Calculated properties

* otherwise unpassivated GaAs(110) surface, reaction Al(CH3)2* → AlCH3* + CH3(g) (desorption of a radical) at a surface As atom, 1.35 nm² supercell: r²SCAN+rVV10 length of the Al-C bond before it breaks 1.95 Å